## HfIn<sub>2</sub> (001) (space group I4<sub>1</sub>/amd), 6.7 Å thick layer
PBEsol results
specific surface energy: 1.34 J/m2